DFT results

At the r2SCAN meta-GGA level, calcium dissolved at low concentration in Ti₃C (space group Immm, no. 71) shows a Ca solution energy E_sol of 2.48 eV, a Ca dissolution enthalpy under solute-saturated conditions of 2.48 eV and a ΔV per Ca atom of 8.8 Å³. According to r2SCAN meta-GGA, calcium dissolved at low concentration in Mo₆Ta₅Hf (space group Immm, no. 71) has a Ca solution energy E_sol of 3.36 eV, a Ca dissolution enthalpy under solute-saturated conditions of 3.36 eV and a ΔV per Ca atom of 8.9 Å³.